Calculated properties

We ran PBEsol on RuCoGa2 [P4/mmm, No. 123] (remark: without LO-TO splitting) and found that its maximum zone-center phonon frequency (no LO-TO splitting) is 242 cm⁻¹.